Simulation summary

HSE06 (partly with r2SCAN force constants) + T-matrix and Boltzmann transport run on 3C-SiC (space group F-43m, cubic), Li replacing C (Li_{C}), q = +3, Li relaxed off-site to a vacancy–interstitial-like geometry, no electron–phonon scattering, defect density 1e20 cm⁻³ (remark: the same calculation in r2SCAN missed its lab check on dopants that give free carriers; the defect's scattering is probably a little low; may not be converged in the phonon mesh; from a small supercell, whose images affect the defect strongly) finished: lattice thermal conductivity (LTC) at T = 200 K = 311 W/m-K, lattice thermal conductivity (LTC) at T = 400 K = 170 W/m-K, lattice thermal conductivity (LTC) at T = 600 K = 122 W/m-K